Computed values

With rev-vdW-DF2//r2SCAN+rVV10, we obtain for the reaction O(surface) + F2(g) → 2 F(surface) + 1/2 O2(g) on surface obtained from clean α-Al2O3(0001) by exchanging 5.1 O/nm² for 2 F apiece (1.37 nm^2 surface supercell) (remark: not checked against measurements) a ΔE_r averaged over coverage from 0 to this value of -5.43 eV. Calculations on B2H6/α-cristobalite SiO2(101), surface groups: 2.4 OSiMe3 nm⁻² + 2.4 OH nm⁻² (not dissociated, surface concentration 0.61E14 cm-2) with HSE06-D3//r2SCAN+rVV10 (remark: not checked against measurements; one of several forms of this termination) yield an adsorption energy E_ads (negative = exothermic) of -0.35 eV. With r²SCAN, we obtain for a Ga atom (bonded to 4 O at 1.83 to 1.89 Å) in amorphous In-Ga-Zn oxide (In:Ga:Zn = 1:3:2) (defect-free, quenched sample 2) (remark: such values missed their lab check; a learned potential made the glass) a gallium-71 quadrupolar coupling C_Q of 15.5 MHz and an electric-field-gradient (EFG) asymmetry η of 0.88. Calculations on the Al_Ti–N_O center in anatase O2Ti [I41/amd] (most favourable atomic arrangement for each defect charge) with r²SCAN (remark: not checked against measurements) yield a lowest principal elastic dipole moment at charge +4 and E_F = E_v (positive sign: defect expands the lattice) of 13.8 eV, an intermediate principal value of the elastic dipole tensor (positive = expansive) for charge state +4, Fermi level at the VBM of 19.9 eV and a largest elastic dipole eigenvalue at charge +4, Fermi energy at the valence-band maximum (positive if the lattice expands) of 23.5 eV. With HSE, we obtain for the point defect N_O in zircon-type HfO4Si (charge +2, spin 1/2, about C1 symmetry, nucleus: Hf with 7 O at 2.01 to 2.46 Å and 1 N at 2.19 Å, 2.19 Å from the atom with the most spin) (remark: a lower, rearranged state exists; the isotropic part lacks core polarization) a ¹⁷⁷Hf HFC principal value A_ii (lowest in magnitude) of -11.4 MHz, a ¹⁷⁷Hf HFC principal value A_ii (second largest in magnitude) of -12.6 MHz and a ¹⁷⁷Hf HFC principal value A_ii (greatest in magnitude) of -13.8 MHz. Calculations on fluorine incorporated in place of oxygen in an amorphous In-Zn-O network (In-to-Zn ratio of 1 to 5) (at an O site with original bond lengths of 1.96, 1.98 and 2.00 Å (Zn–O) and 2.23 Å (In–O)) with HSE06 (relaxed in HSE06) (remark: a learned potential made the glass; not checked against measurements; one site in one model) yield an energy change on filling the oxygen vacancy from ½F2 (charge 0 before and +1 after, Fermi level at the conduction band edge, negative if favourable) of -4.49 eV and an energy change on filling the oxygen vacancy from ½F2 (charge +2 before and +1 after, Fermi level at the conduction band edge, negative if favourable) of -4.71 eV. With rev-vdW-DF2, we obtain for the splitting of Al(CH3)2Cl2* into Al(CH3)Cl2* and CH3* on the Al3Ti(110) surface with aluminum as the outermost layer (remark: this method puts whole depositions too far uphill) a reaction energy for separately adsorbed reactants and products of -0.32 eV. With LDA, we obtain for polar orthorhombic (Pca21) HfO2 with La on 12.5% of the cation sites and compensating vacancies on 3.12% of the O sites, with the dopants clustered on neighbouring sites (stress-free, Hf28La4O62 cell) (remark: not checked against measurements; the polar phase is strongly distorted) a theoretical energy gap (counting any defect levels) of 4.01 eV. With RPBE//rev-vdW-DF2, we obtain for SiH4 adsorbed on Mo(110) precovered with 8.0 O per nm² (1.12 nm² cell) (remark: the same calculation in rev-vdW-DF2 missed its lab check on clean surfaces; the layer rearranges into a higher form than its reference, and a lower one may exist; an adsorbed state may be short-lived; it may split as it lands) an E_ads (negative if bound) of -1.22 eV and an adsorption energy penalty vs. the clean surface (positive = weaker binding) of 0.61 eV. Calculations on an N vacancy near the interface of a Si3N4 layer on the polar faces of GaN (5.3 Å from the N-face GaN (000-1) interface (interface 2) into the amorphous Si3N4, bonded to 3 Si) with HISS (remark: one site in one model; the glass itself may hold the carrier; the same calculation in HSE06 missed its lab check) yield a trap energy E_T − E_V for the 0/-1 transition, with respect to the GaN valence band of 3.08 eV. With r2SCAN + T-matrix and Boltzmann transport, we obtain for the point defect Fe_Zn in rhombohedral GaInO4Zn [R3m] (ordered structure, charge state +1, 5 unpaired electrons, phonon-carrier scattering neglected, defect concentration 1×10²⁰ cm⁻³, directionally averaged) (remark: this method missed its lab check on dopants that give free carriers; the defect's scattering is probably a little low; leaves out scattering by the defect's spin or reorientation; the real, disordered material conducts heat much less well; probably a little high, from the phonon mesh) a relative decrease in lattice thermal conductivity κ_L at 300 K of 4.1 % and an additional thermal resistivity at 300 K of 1.7 m K/kW. With rev-vdW-DF2, we obtain for SiI2CH3/Mo3Si(110) (Si-terminated) a q_ads (Bader) of -0.25 e, an adsorbate-induced work function change, one adsorbate per 1.35 nm² of -0.23 eV and a highest-frequency harmonic mode of the adsorbate of 3034 cm^-1.